DFT results

compound & space group & functional & bulk modulus [GPa] \\
\hline
CNRu2Ti2 & Pm & PET-OMat-S (machine-learned potential) & 222 \\
MgNb2O6 & C2/m & SevenNet-0 (machine-learned potential) & 93 \\